We ran r2SCAN on C on O's site next to F on O's site in bixbyite In2O3 (Ia-3) (charge +1) (remark: such values missed their lab check, which had only other elements) and found that its initial-state In 3d binding-energy shift from the perfect crystal (one atom 3.7 Å from the defect's centre) is 0.33 eV and its initial-state In 3d binding-energy shift from the perfect crystal (one atom 5.6 Å from the defect's centre) is 0.60 eV.